DFT results

Calculations on the reaction Ni* + Cl* + HI(g) → NiI* + HCl(g) at the added Ni atom (originally bonded to 4 Cl) on NiCl2(10-14) with one added NiCl2 unit (1.44 nm² cell) with RPBE//r²SCAN+rVV10 (remark: not checked against measurements; its electronic state is in doubt) yield a ligand uptake energy (negative = exothermic) of -0.33 eV.
With HISS, we obtain for a P vacancy near the interface of Al2O3 on In-terminated InP(001) (7.9 Å into the InP from interface 2, the lower cation-terminated (001) face of InP against Al2O3, at a site bonded to 4 In) (remark: one site in one model; the same calculation in HSE06 missed its lab check) a disproportionation energy U_eff for 2 D^q → D^(q+1) + D^(q−1), q = +2 of -0.25 eV, a disproportionation energy U_eff for 2 D^q → D^(q+1) + D^(q−1), q = +1 of 0.99 eV and a disproportionation energy U_eff for 2 D^q → D^(q+1) + D^(q−1), q = 0 of -0.18 eV.